Computed values

sodium tantalum nitride (NaTaN2) (I-42d) by DFT-r2SCAN → volume 16 Å³/atom
strontium lutetium zinc silicide (SrLuZn2Si2) (P-3m1) by MACE-MPA-0 (machine-learned potential) → volume 21 Å³/atom